{"compound": "interstitial C at the metastable form of the Σ5 (310)[001] symmetric tilt grain boundary in θ-CuAl2", "system": "most stable site, one solute atom per 0.91 nm²", "method": "r2SCAN", "remark": "a lower structure may exist", "shortest C-Al distance from the solute [Å]": 2.01, "Voronoi volume of the C solute [Å³]": 11.4}
{"compound": "interstitial C at the Σ5 (310)[001] symmetric tilt grain boundary in L12 Al3Sc", "system": "lowest-energy site, one solute atom per 1.06 nm²", "method": "r2SCAN", "shortest C-Al distance from the solute [Å]": 2.04, "shortest C-Sc distance from the solute [Å]": 2.21, "Voronoi volume of the C solute [Å³]": 10.1}
{"compound": "C in an interstitial site at the Al3Sc(111)–Ti(0001) coincidence boundary", "system": "energetically preferred site, coverage of one solute per 0.87 nm², surface cells matched 1:4, misorientation 0°, Ti in-plane strains -1.6% and -1.6%", "method": "r2SCAN", "remark": "an idealized interface, with no sites tried inside the Ti", "shortest C-Al distance from the solute [Å]": 2.03, "shortest C-Ti distance from the solute [Å]": 2.09, "shortest C-Sc distance from the solute [Å]": 2.20, "Voronoi volume of the C solute [Å³]": 9.1}